* InGa2As2Sb (010) (#8), d_slab = 6.3 Å: WC (remark: doubtful: it includes the strain energy of another functional's geometry) surface energy 0.6 J/m2
* Mg3Ga (R-3m), (10-11) surface, 10.4 Å film: MS-B86bl (remark: doubtful: it includes the strain energy of another functional's geometry) surface energy 0.6 J/m2
* HfO2 (Pmn21): DFT-HSE06 calculated smallest direct gap 5.793 eV; vs observed: HfO2 (phase not stated): smallest direct gap = 5.9 eV
* Mg4Zn3O7 (#146), neutral oxygen monovacancy (site 1 of 3), supercell size: 28 atoms: MGGAC calculated widest gap near the Fermi level 3.223 eV, calculated gap between filled and empty levels 3.223 eV
* Co7Cu (100) (#44), d_slab = 3.7 Å: DFT-r2SCAN mean distance to the nearest neighbour 2.342 Å, distance between the film's outermost nuclei 2.498 Å, shortest distance between two atoms 2.253 Å
* IrPtGe (#216), neutral platinum interstitial, supercell size: 24 atoms: rev-vdW-DF2 density of states within about 0.4 eV of the Fermi level 0.342 states/eV per atom
* Zr5TaRu8Ga2 (P2/m): DFT-PBEsol volume 16 Å³/atom
* LaCo4B4 (001) (#86), d_slab = 5.6 Å: DFT-r2SCAN mean distance to the nearest neighbour 1.995 Å, distance between the film's outermost nuclei 4.648 Å, shortest distance between two atoms 1.806 Å
* La2BiO5 (#5), neutral lanthanum monovacancy (site 3 of 4), supercell size: 32 atoms: r²SCAN+D3(BJ)-ATM net spin moment of the cell 1 μB, largest spin moment on one atom 0.515 μB
* Hf2MoZn2 (100) (#65), d_slab = 3.6 Å: DFT-PBEsol density of states within about 0.2 eV of the Fermi level 1.219 states/eV per atom
* WMoS2Te2 (Pm), sheet, 2 layers: TM (remark: doubtful) electron affinity 5.0 eV
* TiCoAl2 (#166): DFT-r2SCAN lattice constant a 2.779 Å, lattice constant c 26.11 Å, density 4.586 g/cm³, mean distance to the nearest neighbour 2.610 Å, shortest distance between two atoms 2.554 Å
* D03 Ta3W (Fm-3m), (110) surface, 4.6 Å film: DFT-r2SCAN density of states within about 0.2 eV of the Fermi level 1.323 states/eV per atom
* SrTi4O8 (#166), manganese substitutional on titanium (site 1 of 2), 1/8 substitution: r²SCAN+rVV10 (remark: doubtful: the cells may be in different spin or electronic states, so their differences needn't come from the stated change) density of states within about 0.4 eV of the Fermi level 0.275 states/eV per atom, net spin moment of the cell 6.902 μB
* hexagonal Na3P (P63/mmc), (10-10) surface, 12.8 Å film: DFT (LDA) calculated band gap 0.0 eV
* TaV4Ga3 (010) (#71), d_slab = 10.3 Å: HISS (remark: doubtful: it includes the strain energy of another functional's geometry) surface energy 2.9 J/m2